First-principles data

Calculations on a vacancy of O next to a vacancy of Ti in tetragonal SrTiO3 (I4/mcm) (charge -1, spin 1/2, on the O site with 4 Sr and 2 Ti at a mean 2.49 Å, about C1 symmetry, nucleus: Sr with 12 O at 2.64 to 3.02 Å, 3.02 Å from the atom with the most spin) with HSE06 hybrid DFT (remark: this charge is never the stable one; some of the distortion may be the host's own; the isotropic part lacks core polarization) yield a smallest-magnitude principal value of the ⁸⁷Sr hyperfine tensor of 0.10 MHz, a ⁸⁷Sr A-tensor principal component (second largest in magnitude) of 0.80 MHz and a ⁸⁷Sr principal hyperfine coupling constant of largest magnitude of 0.81 MHz.